Computed values

CrB4 (Immm) was studied in GGA-PBE, where its electronic DOS in a window of about ±0.2 eV centered on the Fermi energy equals 0.103 states/eV per atom.
Within rev-vdW-DF2, an ultrathin sheet of WTe2 (Pmn2_1) (thickness 1 layer) is found to have an electronic DOS in a window of about ±0.2 eV centered on the Fermi energy of 0.172 states/eV per atom.
The (0001) surface of C40 TaSi2 (P6422) (10.9 Å film) was studied in MS2, where its electronic DOS in a window of about ±0.2 eV centered on the Fermi energy equals 0.686 states/eV per atom.
Within revPBE, a film with its surfaces parallel to the (100) planes of Ba4Sr (~11 Å slab cut parallel to {210} of the cubic parent structure, with La occupying the outermost Ba sites) is found to have an electronic DOS in a window of about ±0.2 eV centered on the Fermi energy of 1.526 states/eV per atom.
Within LDA, the HfWC(11-20) surface (P3m1) (7.8 Å thin film) is found to have an electronic DOS in a window of about ±0.2 eV centered on the Fermi energy of 0.719 states/eV per atom.
Within r²SCAN, SrCo2As2 (I4/mmm) is found to have an electronic DOS in a window of about ±0.2 eV centered on the Fermi energy of 0.548 states/eV per atom, a spin polarization around the Fermi energy of 21.47 % and a maximum spin magnetic moment on a single atom of 0.632 μ_B.
Au (Im-3m) was studied in GGA-PBE, where its electronic DOS in a window of about ±0.2 eV centered on the Fermi energy equals 0.278 states/eV per atom and its avg. Fermi velocity vF equals 14.18 10⁵ m/s.
Within LDA, a film with its surfaces parallel to the (010) planes of CoFe (~10 Å slab cut parallel to {110} of the cubic parent structure, with Mn occupying the outermost Fe sites) is found to have an electronic DOS in a window of about ±0.2 eV centered on the Fermi energy of 1.190 states/eV per atom, a spin polarization around the Fermi energy of -40.14 % and a maximum spin magnetic moment on a single atom of 3.083 μ_B.